Calculated properties

[DFT (r2SCAN)] moissanite-6H (SiC), biaxially strained by +0.5% in the (10-10) plane: total (electronic + ionic) dielectric constant = 10.0 [experimental value: unstrained SiC (6H, P63mc): static permittivity = 9.66 (300 K)]
[DFT-PBEsol] MgZrPtAg (F-43m, No. 216): density of states within about 0.2 eV of the Fermi energy = 0.687 states/eV per atom, mean Fermi speed = 4.213 10⁵ m/s, modulus of rigidity (Hill average) = 38.07 GPa, isotropic Young's modulus in the Voigt–Reuss–Hill (VRH) scheme = 104.3 GPa, elastic stiffness coefficient c11 = 165.0 GPa, elastic stiffness coefficient c12 = 118.7 GPa
[r2SCAN+D3(BJ)] TiW3S6Te2 (P3m1): formation energy = -0.82 eV per atom
[DFT (r2SCAN)] V2Ir3 (Immm), at 12 GPa: density of states within about 0.2 eV of the Fermi energy = 0.878 states/eV per atom
[DFT-PBEsol] HfTiNbN3 (I4mm) (remark: doubtful: it relaxed to a cell whose proportions differ from the given one's by over 8%): cell volume per atom = 10.5 Å^3/atom
[HSE12s] ScZrV2P2 (I4mm, No. 107): density of states within about 0.2 eV of the Fermi energy = 0.312 states/eV per atom
[hybrid DFT (HSE06)] Al2C3N6 (R-3c): formation energy = -0.44 eV per atom
[DFT-PBEsol] Ti2Cr (Cmcm, No. 63), biaxially strained by -1.5% in the (001) plane (remark: without LO-TO splitting): highest optical phonon frequency at Γ = 280 cm⁻¹